Computed values

crystal	space group	case	theory	remark	maximum zone-center phonon frequency (no LO-TO splitting) [cm-1]
Ag3NbS2TeSe	Cm, monoclinic	ε_biax = +2% in the (001) plane	r²SCAN	without LO-TO splitting	393
MgHgSe2	P21/m, monoclinic	-	PBEsol	without LO-TO splitting	316
Hg2SbI2	P-1, triclinic	-	rVV10	without LO-TO splitting	164
AuLiF6	R-3	-	r²SCAN	without LO-TO splitting	627